Calculated properties

crystal	space group	system	functional	remark	result
rhombohedral ZnInGaO4	R3m	Nb-on-Zn substitution (Nb_Zn), ordered model, q = +3, n_def = 1×10²⁰ cm⁻³, without phonon-carrier scattering	r2SCAN + T-matrix and Boltzmann transport	this method missed its lab check on dopants that give free carriers; the defect's scattering is probably a little low; the real, disordered material conducts heat much less well	⟨τph-def⁻¹⟩ at 0.5 THz (IFC perturbation only) 0.064 ns⁻¹; ⟨τph-def⁻¹⟩ at 1 THz (IFC perturbation only) 1.7 ns⁻¹; ⟨τph-def⁻¹⟩ at 2 THz (IFC perturbation only) 180 ns⁻¹
wurtzite ZnO	P63mc	Cr on Zn's site, charge +1, 3 unpaired electrons, no free-carrier scattering, 1e20 defects/cm³	HSE06 (partly with r2SCAN force constants) + T-matrix and Boltzmann transport	the same calculation in r2SCAN missed its lab check on dopants that give free carriers; the defect's scattering is probably a little low; leaves out scattering by the defect's spin or reorientation; the longest shear waves are probably too slow	⟨τph-def⁻¹⟩ at 0.5 THz (IFC perturbation only) 0.095 ns⁻¹; ⟨τph-def⁻¹⟩ at 1 THz (IFC perturbation only) 1.5 ns⁻¹
B3 AlSb	-	Fe interstitial (Fe_i), neutral defect with 2 unpaired electrons, concentration 1 × 10²⁰ cm⁻³	r2SCAN + T-matrix and Boltzmann transport	this method missed its lab check; leaves out scattering by the defect's spin or reorientation	⟨τph-def⁻¹⟩ at 0.5 THz (IFC perturbation only) 0.018 ns⁻¹; ⟨τph-def⁻¹⟩ at 1 THz (IFC perturbation only) 0.40 ns⁻¹; ⟨τph-def⁻¹⟩ at 1.5 THz (IFC perturbation only) 7.2 ns⁻¹; ⟨τph-def⁻¹⟩ at 2 THz (IFC perturbation only) 28 ns⁻¹; ⟨τph-def⁻¹⟩ at 3 THz (IFC perturbation only) 25 ns⁻¹
wurtzite GaN	-	Zn interstitial (Zn_i), neutral, defect concentration 1 × 10²⁰ cm⁻³	r2SCAN + T-matrix and Boltzmann transport	this method missed its lab check	⟨τph-def⁻¹⟩ at 1 THz (IFC perturbation only) 0.076 ns⁻¹; ⟨τph-def⁻¹⟩ at 1.5 THz (IFC perturbation only) 0.43 ns⁻¹; ⟨τph-def⁻¹⟩ at 2 THz (IFC perturbation only) 1.7 ns⁻¹; ⟨τph-def⁻¹⟩ at 3 THz (IFC perturbation only) 20 ns⁻¹; ⟨τph-def⁻¹⟩ at 4 THz (IFC perturbation only) 110 ns⁻¹; ⟨τph-def⁻¹⟩ at 6 THz (IFC perturbation only) 100 ns⁻¹
wurtzite InN	P63mc	Hf on In's site, charge +1, no free-carrier scattering, 1e20 defects/cm³	r2SCAN + T-matrix and Boltzmann transport	this method missed its lab check on dopants that give free carriers; the defect's scattering is probably a little low	⟨τph-def⁻¹⟩ at 0.5 THz (IFC perturbation only) 0.0034 ns⁻¹; ⟨τph-def⁻¹⟩ at 1 THz (IFC perturbation only) 0.057 ns⁻¹; ⟨τph-def⁻¹⟩ at 1.5 THz (IFC perturbation only) 0.32 ns⁻¹; ⟨τph-def⁻¹⟩ at 2 THz (IFC perturbation only) 1.1 ns⁻¹; ⟨τph-def⁻¹⟩ at 3 THz (IFC perturbation only) 9.9 ns⁻¹; ⟨τph-def⁻¹⟩ at 4 THz (IFC perturbation only) 27 ns⁻¹
cubic diamond (C)	-	substitutional Cr atom (Cr_C), 1 × 10²⁰ cm⁻³ defects in the -1 charge state, 1 unpaired electron each, excluding scattering by free carriers	r2SCAN + T-matrix and Boltzmann transport	this method missed its lab check on dopants that give free carriers; leaves out scattering by the defect's spin or reorientation; rough, as its electronic state depends on the k-points	⟨τph-def⁻¹⟩ at 4 THz (IFC perturbation only) 0.35 ns⁻¹; ⟨τph-def⁻¹⟩ at 6 THz (IFC perturbation only) 1.9 ns⁻¹; ⟨τph-def⁻¹⟩ at 8 THz (IFC perturbation only) 7.1 ns⁻¹; ⟨τph-def⁻¹⟩ at 12 THz (IFC perturbation only) 160 ns⁻¹; ⟨τph-def⁻¹⟩ at 16 THz (IFC perturbation only) 180 ns⁻¹; ⟨τph-def⁻¹⟩ at 24 THz (IFC perturbation only) 100 ns⁻¹
cubic ZnTe	F-43m	P-on-Te substitution (P_Te), q = -1, n_def = 1 × 10²⁰ cm⁻³, no scattering by free carriers	r2SCAN + T-matrix and Boltzmann transport	this method missed its lab check on dopants that give free carriers; the defect's scattering is probably a little low	⟨τph-def⁻¹⟩ at 0.5 THz (IFC perturbation only) 0.017 ns⁻¹; ⟨τph-def⁻¹⟩ at 1 THz (IFC perturbation only) 0.56 ns⁻¹; ⟨τph-def⁻¹⟩ at 1.5 THz (IFC perturbation only) 8.3 ns⁻¹; ⟨τph-def⁻¹⟩ at 2 THz (IFC perturbation only) 26 ns⁻¹
beta-Ga2O3	-	Sr-on-Ga substitution (Sr_Ga), octahedral Ga site, -1 charge state, free-carrier scattering neglected, defect concentration 1×10²⁰ cm⁻³	r2SCAN + T-matrix and Boltzmann transport	this method missed its lab check on dopants that give free carriers; the defect's scattering is probably a little low	⟨τph-def⁻¹⟩ at 1.5 THz (IFC perturbation only) 5.3 ns⁻¹; ⟨τph-def⁻¹⟩ at 2 THz (IFC perturbation only) 65 ns⁻¹; ⟨τph-def⁻¹⟩ at 3 THz (IFC perturbation only) 74 ns⁻¹; ⟨τph-def⁻¹⟩ at 4 THz (IFC perturbation only) 91 ns⁻¹; ⟨τph-def⁻¹⟩ at 6 THz (IFC perturbation only) 70 ns⁻¹